First-principles data

At the r²SCAN level, the (0001) surface of KSnP [P63mc] (remark: may be polar) shows a surface formation energy of 0.45 J m⁻².

At the GGA-PBEsol level, Sc₂Ni₂In [Cmmm, no. 65] shows a ρ of 6.31 g/cm3, an E_compound − E_competing phases of 9 meV atom⁻¹ and a DOS(EF) of 0.61 per eV per atom.

At the HSE level, CsLa₃P₂Se₂ [R3̄m, no. 166] shows a formation energy from the elements of -1.89 eV per atom.

According to r²SCAN, Pd₃Pt₃Sn₂ [P6₃/mmc, no. 194] has a calculated E_gap of 0.00 eV.

According to an optimally tuned hybrid (PBE-based), Cu₃Al₇O₁₂ [P3̄1m, no. 162] has a short-range HFX fraction αSR (tuned) of 25.6 % and a spread Ω of the Wannier function used in the optimal tuning of 0.75 Å².

At the r²SCAN level, the (001) surface of ZrIrAu [Cmcm] shows a surface formation energy of 1.29 J m⁻².

According to r²SCAN, LiZnInS₃ [R3m, no. 160] has a ρ of 4.08 g/cm3 and a cohesive energy of 3.41 eV per atom.

According to r²SCAN, the (001) surface of Mn2Fe3Co4Pd9 [P4/mmm] has a surface formation energy of 1.64 J m⁻².